Co9FeO20 [P-1, No. 2]
functional: r2SCAN+U+rVV10
mean Bader atomic volume of cobalt: 6.7 Å3
mean Bader atomic volume of iron: 6.8 Å3
mean Bader atomic volume of oxygen: 11.6 Å3

PdPt2Al2 [P4/mbm, No. 127]
functional: r²SCAN
σ_abs/V for a small spherical nanoparticle in water at λ = 400–700 nm: 21 μm²/μm³
σ_abs/V for a small spherical nanoparticle in water at λ = 700–1350 nm: 5.6 μm²/μm³

Rb2Ba(SeO3)2 [R-3m, No. 166]
functional: HSE
calculated smallest direct band-gap energy Eg,dir: 5.25 eV
calculated band gap including spin-orbit coupling: 5.23 eV

DyCuS2 [Pnma, No. 62]
functional: r²SCAN
mean Bader atomic volume of dysprosium: 15.5 Å3
mean Bader atomic volume of copper: 13.3 Å3
mean Bader atomic volume of sulfur: 26.8 Å3

Ga4Al2Sn [P-1, No. 2]
functional: r²SCAN
CIELAB lightness: 95
color coordinate a*: 0.00
b* coordinate in CIELAB colour space: 0.00
CIELAB chroma C*: 0.00

Tl4PbU3O12 [Im-3m, No. 229]
functional: r²SCAN
shortest U–O distance: 1.93 Å
shortest Pb–O distance: 2.46 Å
shortest Tl–O distance: 3.10 Å

Mg4PdPt15 [P4/mmm, No. 123]
functional: r²SCAN
shortest Mg–Pt distance: 2.77 Å
shortest Pd–Pt distance: 2.77 Å
shortest Pt–Pt distance: 2.77 Å

BaLa5Te6 [C2/m, No. 12]
functional: r2SCAN+rVV10
DOS at EF with SOC: 0.60 per eV per atom

D019 yttrium trialuminide [P6_3/mmc, No. 194]
functional: r²SCAN
V/N: 19.6 A^3/atom

Cs2CrCl4 (dicesium chromium tetrachloride) [Cmce, No. 64]
functional: r2SCAN+U+rVV10 shifted to the HSE06 gap
a-axis refractive index at 589 nm: 1.70
refractive index nb at 589 nm: 1.86
refractive index at 589 nm for light polarized along c: 1.86

PbCd2Br6 [C2/m]
functional: r2SCAN+rVV10
mean Bader atomic volume of lead: 24.9 Å3
mean Bader atomic volume of cadmium: 17.1 Å3
mean Bader atomic volume of bromine: 36.3 Å3

BaW3O9 [Pmma, No. 51]
functional: r2SCAN+U
average Ba Bader charge: 1.66 e
average W Bader charge: 3.02 e
average O Bader charge: -1.19 e